{"formula": "AlGaInN₃", "sg": "Cc", "case": "N-site Si (next to 1 Al, 2 Ga and 1 In), 16.7% Si doping", "xc": "WC", "remark": "doubtful", "net spin magnetization integrated over the cell [μB]": 0.376, "largest atomic spin magnetic moment [μB]": 0.076}
{"formula": "Ni₃Ta₂Zn", "sg": "P6₃/mmc", "case": "Ta-site Mo, 1 of 12 replaced", "xc": "PBEsol", "density of electronic states g(E) within roughly 0.4 eV on either side of the Fermi level [states/eV per atom]": 1.065}
{"formula": "Co₂Hf₄SbSn", "sg": "P1̄", "xc": "HSEsol", "calculated bandgap [eV]": 0.00}
{"formula": "In₂LaPd₈", "sg": "P1̄", "case": "Pd-site Au (site 4 of 4), 1 of 24 replaced", "xc": "PBEsol", "cell length a [Å]": 4.150, "cell parameter along the b axis [Å]": 6.512, "lattice constant c [Å]": 7.488, "⟨dNN⟩ (dopant site, 12-fold coordination) [Å]": 2.901, "change in cell volume per atom [%]": 0.527}
{"formula": "AlCo₂Ta", "sg": "Fm3̄m", "case": "Ta-site Bi, 1 of 8 replaced", "xc": "r2SCAN+rVV10", "substitution energy E_sub [eV]": 3.38}
{"formula": "D011 nickel trialuminide", "case": "Al-site Pb (3-fold site), 1 of 24 replaced", "xc": "mBEEF", "remark": "doubtful: it includes the strain energy of another functional's geometry", "substitution energy E_sub [eV]": 1.99}
{"formula": "Ge₂MoTi₂Zr", "sg": "P4mm", "xc": "HSE06", "density of electronic states g(E) within roughly 0.4 eV on either side of the Fermi level [states/eV per atom]": 0.472}
{"formula": "FeCo2Pt5Ni2", "sg": "P2/m", "case": "(110) surface, 4.6 Å film", "xc": "PBEsol", "surface energy per unit area [J m⁻²]": 2.36}
{"formula": "AlSc₅Zn₄", "sg": "P4/mmm", "xc": "r2SCAN", "formation energy per atom [eV/atom]": -0.44}
{"formula": "NbSbTa₂", "sg": "P4₂/mmc", "xc": "PBEsol", "density of electronic states g(E) within roughly 0.4 eV on either side of the Fermi level [states/eV per atom]": 0.570}
{"formula": "CHfNbSn", "sg": "P3̄m1", "xc": "r2SCAN", "formation energy per atom [eV/atom]": -0.69}
{"formula": "Cu₃Si₂Sr", "sg": "P6₃/mmc", "xc": "optPBE-vdW", "density of electronic states g(E) within roughly 0.4 eV on either side of the Fermi level [states/eV per atom]": 0.369}
{"formula": "TiMoAl2", "sg": "Imm2", "case": "(010) surface, 10.5 Å film", "xc": "HSE03", "density of electronic states g(E) within roughly 0.2 eV on either side of the Fermi level [states/eV per atom]": 0.527}
{"formula": "MnMoTa₂", "sg": "P4/mmm", "case": "(110) facet, 4.4 Å thick layer", "xc": "PBEsol", "work function Φ [eV]": 4.55}
{"formula": "ZnTiSiO5", "sg": "Cc", "case": "Bi substituting for Si, 1 in 4", "xc": "r2SCAN", "calculated largest eigenvalue gap in the neighborhood of the Fermi level [eV]": 1.681, "calculated electronic gap between occupied and empty levels [eV]": 0.551}
{"formula": "ZrW₂O₈ (zirconium tungstate)", "sg": "Pmn2₁", "case": "O-site Cl (site 4 of 6), 1 of 32 replaced", "xc": "PBEsol", "net spin magnetization integrated over the cell [μB]": 1, "largest atomic spin magnetic moment [μB]": 0.265}
{"formula": "La2Pd5Si2", "sg": "P4/mmm", "case": "neutral Pd-on-La antisite (12-fold site), 36-atom cell, from the pure elements", "xc": "PBEsol", "E_f [eV]": 2.66}
{"formula": "Mg₂NiY", "case": "film with its surfaces parallel to the (001) planes, ~12 Å thick, indexed on the ordered crystal's axes", "xc": "LDA", "work function Φ [eV]": 3.37}
{"formula": "Zr5VRu4", "sg": "P4/mmm", "case": "(110) surface, 4.6 Å film", "xc": "HSE06", "remark": "not the ground state; doubtful", "calculated bandgap [eV]": 0.00}
{"formula": "AlSb (aluminum antimonide)", "sg": "P4₂/mnm", "case": "(001) facet, 10.9 Å thick layer", "xc": "SOGGA", "remark": "doubtful: it includes the strain energy of another functional's geometry", "surface energy per unit area [J m⁻²]": 0.54}
{"formula": "Hg₃SeTe₂", "sg": "I4̄m2", "case": "(100) facet, 9.1 Å thick layer", "xc": "HSE03", "ionization energy [eV]": 5.30}
{"formula": "CePdSb₂", "sg": "P4/nmm", "case": "neutral Pd vacancy defect, cell size N_atoms = 32", "xc": "SCAN", "density of electronic states g(E) within roughly 0.4 eV on either side of the Fermi level [states/eV per atom]": 1.649}
{"formula": "Rb2KOCl", "sg": "Cmcm", "case": "neutral Rb vacancy, 30-atom cell", "xc": "r2SCAN+rVV10", "calculated largest eigenvalue gap in the neighborhood of the Fermi level [eV]": 1.589, "calculated electronic gap between occupied and empty levels [eV]": 0.000}
{"formula": "Cd₅HgSeTe₅", "sg": "P3m1", "case": "neutral Cd vacancy defect (site 4 of 5), supercell size: 36 atoms, reference: pure elements", "xc": "PBEsol", "E_f [eV]": 2.25}